Calculated properties

formula & system & functional & remark & result \\
\hline
polar o-Hf$_{0.5}$Zr$_{0.5}$O$_{2}$ with 3.12% of the cations replaced by Ba and 1.56% of the O sites left vacant as compensation & coherently strained (111) film, +1% biaxial, disorder represented by one Zr$_{16}$Hf$_{15}$BaO$_{63}$ quasirandom cell, single ferroelectric domain, 1-axis long, 3-axis parallel to the fluorite-referenced polarization & DFT-r2SCAN & not checked against measurements & C$_{11}$ 310 GPa; C$_{22}$ 358 GPa; C$_{33}$ 363 GPa; C$_{23}$ 114 GPa; C$_{13}$ 86 GPa; C$_{12}$ 111 GPa \\
Si & defect pair of substitutional Zn and substitutional Zn, charge +1, spin 1/2, about C2h symmetry, nucleus: Si with 4 Si at 2.34 to 2.36 Å, 2.34 Å from the atom with the most spin, mean of 4 alike & PBEsol on HSE06 geometries & probably depends on the cell's size; sensitive to the k-mesh; the isotropic part lacks core polarization & isotropic hyperfine constant a(²⁹Si) 1.06 MHz; axial component b of the ²⁹Si hyperfine tensor (A∥ = a + 2b) -1.67 MHz \\
gaseous MoMeF⁻ & sextet, anion of: fluoro(methyl)molybdenum & B2GP-PLYP-D3(BJ)//ωB97X-D3(BJ) & a ground state's spin is unsure & change in electronic energy from sextet to quartet 0.27 eV \\
gaseous V(iPr)Cl3 & name: trichloro(isopropyl)vanadium & ωB97X-D3(BJ) & - & minimum Hirshfeld atomic spin population ρ$_{s}$(Cl) 0.01; highest Hirshfeld spin population among the chlorine atoms 0.03 \\